DFT results

HZO (Pc) was studied in MACE-MPA-0+D3(BJ) (machine-learned potential), where its alloy formation enthalpy from the Pca21 parent compounds ZrO$_{2}$ and HfO$_{2}$ equals 2.354 meV/atom.